Computed values

| Compound | Symmetry | Case | Method | Remark | Result |
|---|---|---|---|---|---|
| NbO4Ti | Cmmm | (100) surface, 6.7 Å thick film | PET-OMat-S (machine-learned potential) | - | surface energy 0.5 J/m2 |
| InGaPSb | Pmm2 | neutral P-on-Sb antisite, 32-atom cell, from the pure elements | PET-OMat-S (machine-learned potential) | - | formation energy -0.4 eV |
| AuCu3-type Ga3Lu | - | - | SCAN | doubtful | density of states within about 0.2 eV of the Fermi level 0.359 states/eV per atom |
| ordered Ge2.5Si0.5C | P3m1 | Ga_Ge center (next to 3 Ge and 1 Si), 1 in every 20 substituted | r²SCAN+rVV10 | doubtful: it includes the strain energy of another functional's geometry | substitution energy -0.3 eV |
| ordered Hf0.5Ti0.5Si2 | Amm2 | Ga_Si center (site 3 of 4), x_Ga = 5% | r²SCAN+rVV10 | - | density of states within about 0.4 eV of the Fermi level 0.235 states/eV per atom |
| ordered Ga0.5Al0.5N | R3m | (11-20) surface, 7.8 Å thick film | PBEsol | - | surface energy 2.2 J/m2 |
| Al2Ga2GeO8 | C2/m | (001) surface, 22.9 Å thick film | PBEsol | - | surface energy 1.5 J/m2 |
| In3AlO6 | R3 | neutral In-on-Al antisite, 40-atom cell, from the pure elements | RPBE+D3 | doubtful: it includes the strain energy of another functional's geometry | formation energy 4.0 eV |